First-principles data

ωB97M-V//ωB97X-D3(BJ) predicts that the gas-phase dissociation Si(NMe2)(OEt) → Si(OEt) + NMe2 (remark: not checked against measurements) has a bond cleavage energy at 0 K of 4.00 eV. HSE06 on r2SCAN geometries predicts that an O atom (bonded to 3 In and 1 Zn; 3.90 Å from the defect) at an O vacancy holding two H (charge 0; as two H on metals; the missing O was bonded to 1 Ga and 2 Zn; nearest metals Zn at 1.5 Å, Zn at 2.7 Å, Zn at 2.8 Å, Zn at 3.5 Å and Ga at 3.5 Å) in amorphous InGaZnO4 (remark: such values missed their lab check; a learned potential made the glass; the structure isn't a minimum in HSE06; includes a lasting rearrangement of the glass) has a ¹⁷O QCC (C_Q) of 2.27 MHz. r2SCAN+rVV10 predicts that a surface Ni atom (bonded to 4 Si, and to Cl of the adsorbate; 0.2 Å above the adsorbate-free surface's top heavy atom) beside intact adsorbed SnCl4 on clean NiSi(010) surface (indexed in Pnma with b as the shortest axis) (adsorbate coverage of 0.89 per nm²) (remark: the thin slab distorts; the surface is metastable, as it has a lower form; partly dissociated, with a bond stretched by over 18%; at best metastable, as a reacted form is lower) has a shortest Ni-Si bond distance of 2.23 Å, a maximum Ni–Si bond length of 2.36 Å and a substrate–adsorbate bond distance d(Ni–Cl) of 2.33 Å. HSE06 on r2SCAN geometries predicts that an O atom (bonded to 4 Zn; 3.02 Å from the defect) at interstitial H (charge +1; as a hydroxyl; nearest metals Zn at 2.4 Å, Zn at 2.4 Å, Zn at 2.5 Å, Ga at 2.6 Å and Ga at 2.7 Å) in a-GaZnO (Ga:Zn = 1:1) (remark: such values missed their lab check; a learned potential made the glass; includes a lasting rearrangement of the glass) has a ¹⁷O QCC (C_Q) of -0.89 MHz. r²SCAN gives N solutes at the symmetric Σ7 (21-30)[0001] tilt boundary in hcp Ru (segregant areal density 1.64 nm^-2) (remark: this method missed its lab check) an E_seg at the most stable site (reference: most stable site in bulk Ru, negative = bound) of -1.74 eV. r2SCAN on r2SCAN+rVV10 geometries predicts that an N atom (in C6H17HfN2; bonded to 2 C and Hf; one of 2 alike) of the adsorbed product of the step O-Hf(NEtMe)3* + H2 → O-HfH(NEtMe)2* + HNEtMe (earlier: Hf(NEtMe)4 binds at O-H and loses NEtMe as HNEtMe) on α-cristobalite SiO2 (101) with silanol number α_OH = 4.9 nm⁻² (single silanols) (adsorbate coverage of 0.61 per nm²) (remark: the product may have lower forms) has a N Bader charge (ground state) of -1.29 e, a N Bader charge (core-hole state, incl. hole charge) of -1.19 e, an extra electrons in the adsorbate's Bader volumes with the core hole relative to the ground state (overestimate of charge transfer) of 0.12 and an initial-state ΔBE(N 1s) range across like atoms (max − min) of 0.08 eV. r2SCAN+rVV10 predicts that initially clean Ge(100)-p(2×2) with buckled dimers after adsorption of 0.8 HBr molecules per nm² (A = 1.28 nm² per surface cell) has a ⟨q_Bader⟩, added Br, CN_Ge = 1 of -0.49 e and a mean length of the Br-Ge bonds formed by added Br with Ge coordination number 1 of 2.350 Å. rev-vdW-DF2 predicts that HCN(ads) on TiSi(210) (Si-term., b < c < a) has a shortest interfacial C–Si bond, adsorbate C to surface Si of 1.99 Å, a shortest interfacial C–Ti bond, adsorbate C to surface Ti of 2.18 Å, a shortest interfacial N–Si bond, adsorbate N to surface Si of 1.76 Å, a shortest interfacial N–Ti bond, adsorbate N to surface Ti of 2.11 Å, a d(C–H) in the adsorbate of 1.10 Å and a d(C–N) in the adsorbate of 1.37 Å. transition-state theory on r2SCAN+rVV10 (no better than guessing on published processes) gives the initial uptake of bis(ethylcyclopentadienyl)ruthenium after the inhibitor butanal (100 Pa; a full layer wherever it stays) on uncovered Co(0001) compared with a SiOCH surrogate, methylated amorphous SiO2 carrying 2.8 Si-bound CH3 and 1.4 OH per nm² (partial pressure of the precursor: 10 Pa) (remark: this method missed its lab check on sticking probabilities; first steps on ideal surfaces, not a film's selectivity; one patch of a glass that a learned potential made; the slab may have a lower form; this approach missed its lab check on selectivity; uptake on Co(0001) is rough; uptake on SiOCH may be too high) a log10 uptake rate on Co(0001) minus log10 uptake rate on SiOCH at 250 °C of -23.3 and a log10 uptake rate on Co(0001) minus log10 uptake rate on SiOCH at 350 °C of -20.4. r2SCAN+rVV10//rev-vdW-DF2 predicts that Ni(tmeda) adsorbed on Al/Ni-terminated NiAl(110) (tmeda: tetramethylethylenediamine) (remark: the same calculation in rev-vdW-DF2 missed its lab check) has a formation energy ΔE_f with respect to solid nickel and gaseous CH4, NH3 and H2 of 5.38 eV. LAK on r2SCAN geometries gives a Ga atom (bonded to 4 O; 2.43 Å from the defect) at interstitial H (charge +1; as a hydroxyl; nearest metals Zn at 2.4 Å, Ga at 2.4 Å, In at 2.7 Å, Zn at 3.1 Å and In at 3.1 Å) in amorphous multicomponent oxide with In, Ga and Zn cations in a mole ratio of 1:3:2 (remark: such values missed their lab check; a learned potential made the glass) a nuclear quadrupole coupling constant C_Q of ⁷¹Ga of -15.6 MHz. PBE0-D3(BJ) gives the gas-phase reaction GeCl3(OiPr) → GeHCl3 + Me2CO (remark: not checked against measurements) a ΔH‡_298K for a single step of 236.5 kJ mol⁻¹ and a ΔS‡ (298 K, 1 bar), one step of -10 J/(mol K).